SnCaN2 (space group R-3m), (10-10) facet, film thickness 9.5 Å | PBEsol | surface energy per unit area 2.29 J/m²
TiZrS2Se2 (space group P2/m), isolated sheet, number of layers: 1 | r2SCAN+rVV10 (remark: doubtful: the gap is so narrow that the bands may be crossed or inverted) | theoretical lowest direct band-gap energy E_dir 0.256 eV
Al3Cr (space group P63/mmc), (0001) facet, film thickness 6.8 Å | CHGNet 0.3.0 (machine-learned potential) | surface energy per unit area 0.64 J/m²
ZnHg4Se2Te3 (space group R3m), (11-20) facet, film thickness 4.4 Å | PBEsol | electron affinity 3.81 eV
AgAlTe2 (space group I-42d), Pb substituting for Ag, 1 in 8 | PET-OMat-S (machine-learned potential) | substitution energy 0.81 eV
Hg4TeSO8 (space group P2) | HSE06@PBE | theoretical lowest direct band-gap energy E_dir 2.590 eV
NiBa3O4 (space group R-3c) | r2SCANh | theoretical energy of the lowest unoccupied state relative to the highest occupied state 2.706 eV | largest atomic spin magnetic moment 1.494 Bohr magnetons
Au2Cu2RbK3Cl4Br8 (space group P-4m2) | MACE-MPA-0+D3(BJ) (machine-learned potential) (remark: doubtful: the cell and its end members may not have kept one structure) | formation energy referenced to the I4/mmm phases of Rb2CuAuCl2Br4 and K2CuAuCl2Br4 0.113 meV/atom
Pt3Si (space group C2/m), (010) facet, film thickness 7.8 Å | r2SCAN | electron work function 5.12 eV
In2AlSb3 (space group Imm2), (010) surface, 6.8 Å film | r2SCAN | theoretical lowest direct band-gap energy E_dir 1.006 eV
FeB (space group Cmcm), Ni substituting for Fe, 1 in 12 | PBEsol | near-Fermi-level density of states (DOS, window half-width ≈ 0.4 eV) 0.737 states/eV per atom | near-EF spin polarization -47.14 % | M_tot per cell 10.57 Bohr magnetons | largest atomic spin magnetic moment 1.265 Bohr magnetons
antiferroelectric potassium cyanide, (001) facet, film thickness 21.1 Å | HSE06 | electron affinity 1.11 eV
Pt5Mg2Sb (space group Pbam), V(Mg)×, supercell of 32 atoms | HSE06 | near-Fermi-level density of states (DOS, window half-width ≈ 0.4 eV) 0.241 states/eV per atom
VNb3S8 (space group Imm2) | HSE06+D3(BJ) | near-Fermi-level density of states (DOS, window half-width ≈ 0.4 eV) 0.209 states/eV per atom | near-EF spin polarization -70.12 % | largest atomic spin magnetic moment 1.456 Bohr magnetons
Ir3Fe (space group Pm-3m), Ge(Fe), 1 of 8 replaced | PBEsol (remark: doubtful) | near-Fermi-level density of states (DOS, window half-width ≈ 0.4 eV) 1.122 states/eV per atom | near-EF spin polarization 15.56 % | M_tot per cell 11.02 Bohr magnetons | largest atomic spin magnetic moment 2.483 Bohr magnetons
Zn2RuTi3, (101)-oriented film, approximately 9 Å thick, {310} in cubic notation | WC | near-Fermi-level density of states (DOS, window half-width ≈ 0.2 eV) 0.868 states/eV per atom
calcium fluoride (space group Fm-3m), (311) facet, film thickness 8.2 Å | r2SCAN | electron affinity 1.05 eV
In5N2PAs2 (space group Cm), Sn substituting for As, 1 in 6 | r2SCAN | lattice parameter a 6.834 Å | length of lattice vector b 20.33 Å | c 3.890 Å | doped-site bond distance d_avg, averaged over the 4 nearest neighbours 2.742 Å | ΔV/V (per-atom volumes) 1.233 %
Hg2MgTe3 (space group Imm2), (010) facet, film thickness 13.8 Å | HSEsol | electron affinity 4.29 eV
Bi2RuLiO6 (space group R3), V(Bi)× (site 1 of 2), supercell of 30 atoms | r2SCAN (remark: not the ground state) | M_tot per cell 6 Bohr magnetons | largest atomic spin magnetic moment 1.627 Bohr magnetons
ZrZn3 (space group P63/mmc), (0001) surface, 10.8 Å film | WC | near-Fermi-level density of states (DOS, window half-width ≈ 0.2 eV) 0.680 states/eV per atom
YMoN3 (space group Ama2), neutral Mo vacancy, 30-atom cell | r2SCAN (remark: doubtful) | theoretical energy of the lowest unoccupied state relative to the highest occupied state 0.548 eV
Ru7Ti3Ta2 (space group P3m1) | r2SCAN | cell volume per atom 15.4 Å3/atom
Zr3CN (space group R3m), V(C)×, vs. pure elements, 35 atoms/cell | r2SCAN | defect formation energy 2.66 eV